Simulation summary

Formula  Symmetry  Theory  Remark  Lowest zone-center optical phonon frequency (negative if imaginary) [cm^-1]
Si₅Sn  Cmmm, no. 65  MACE-MPA-0 (machine-learned potential)  doubtful: it relaxed to a cell whose proportions differ from the given one's by over 8%  -94.41
Au₄Ba₂CuGe₃  P-4m2, no. 115  PET-MAD-S 1.6 (machine-learned potential)  -  32.21
GaMn₄Nb₄Ni₄Si₃  P-43m, no. 215  r²SCAN  doubtful  118.5
Ni₂Pd₂Pt₃  I4mm, no. 107  EAM (force field)  -  51.77